GaAgS2 [R3m, #160] was studied in r²SCAN, where its reciprocal of the direction-averaged inverse hole effective mass equals 0.613 m0 and its median optical transition energy equals 5.190 eV. Within DFT-LDA, Ca5P8 [C2/m] (-1% biaxial strain in the (001) plane) is found to have a reciprocal of the direction-averaged inverse hole effective mass of 0.532 m0. InCdBr3 [Pnma, #62] was studied in r²SCAN, where its reciprocal of the direction-averaged inverse hole effective mass equals 2.396 m0. Sc2CO [R-3m] was studied in GGA-PBEsol, where its reciprocal of the direction-averaged inverse hole effective mass equals 0.482 m0.